hexagonal BaAg₅(101̄0)/rhombohedral GeSb₂Te₄(0001)
functional: r2SCAN+rVV10
remark: this method failed a lab check: work of separation
work of separation (WoS): 1.09 J m⁻²